Computed values

[G₀W₀@r2SCAN + r2SCAN relaxation energies] zinc-blende Ge0.5Si0.5 (F-43m, no. 216), strontium incorporated on the germanium sublattice (SrGe) (remark: not converged with the cell's size; not checked against measurements): transition level ε(0/1-) measured from the VBM = 0.56 eV
[ωB97X-D3(BJ)] gaseous InMe2(NHtBu)⁻, doublet, anion of: (tert-butylamido)dimethylindium: ZPE correction = 5.616 eV
[PBEsol] migration of the Ru self-interstitial along the Σ5 (310)[001] STGB in CsCl-type RuAl (remark: not checked against measurements; may depend on the cell's width): barrier height for diffusive migration along [001] = 0.44 eV, barrier height for diffusive migration along [1-30] = 1.08 eV, excess migration barrier over bulk for the easiest direction = 0.37 eV, migration barrier in the easiest direction minus the bulk's, plus the segregation energy = -3.44 eV
[RPBE-D3//r2SCAN+rVV10] Ta(NMe2)5 adsorbed on bare amorphous InGaZnO4, coverage 0.86 per nm², intact (remark: not checked against measurements; partly dissociated, with a bond stretched by over 18%; one small patch, and a learned potential made the glass; at best metastable, as a reacted form is lower in r2SCAN+rVV10; a bond of the surface opens): adsorption energy E_ads (negative = exothermic) = -3.11 eV
[LAK + Landauer transport] O solute at the fcc Cu Σ3 (111)[1-10] STGB (coherent twin), interstitial, 6.02 solute atoms per nm² (remark: the same calculation in r2SCAN missed its lab check on pure metals' clean boundaries): Δγ_GB (specific resistance change from the clean GB) = 1.47 fΩ m², RA product = 1.50 fΩ m², mean electron reflectivity = 62.6 %, G/A (Landauer) = 0.4172 ×10¹⁵ S/m²
[B3LYP-D4/C-PCM with no outer waters] aqueous [Sn(NH2OH)(OH)4(H2O)], distorted octahedral, singlet, ligand bound by 1 amine N, protonated at O on N; ligand, in any protonation state: hydroxylamine: largest harmonic wavenumber = 3809 cm-1
[PBEsol + Landauer transport] F at the Σ3 (111)[1-10] symmetric tilt grain boundary (coherent twin) in fcc Rh, substituting for Rh, 5.33 solute atoms per nm² (remark: the same calculation in r2SCAN missed its lab check on pure metals' clean boundaries; may not be converged): Δγ_GB (specific resistance change from the clean GB) = 0.419 fΩ m², RA product = 0.497 fΩ m², mean electron reflectivity = 52.2 %, G/A (Landauer) = 1.050 ×10¹⁵ S/m²
[vdW-DF2] SiH3 adsorbed on bare Ru(0001), coverage 0.99 per nm², reacted: split into SiH (on Ru) and 2 × H (on Ru), 2 Si-H bonds opened (remark: the same calculation in r2SCAN+rVV10 missed its lab check; other products may be lower): ΔE_ads, reactive, from the gas phase (exothermic < 0) = -3.13 eV